Experimentally, unstrained CSi (3C, F-43m) has a band gap of 2.2 eV (298 K). beta-CSi (+0.5% biaxial strain parallel to (001)) was studied in GFN1-xTB (tight binding), where its calculated E_g equals 1.9 eV. Experimentally, CTa2 (P-3m1) at ambient pressure has a band gap of 0 eV (a metal, no gap). Within LDA, anti-CdI2-type CTa₂ (at a pressure of 9 GPa) is found to have a calculated E_g of 0.0 eV.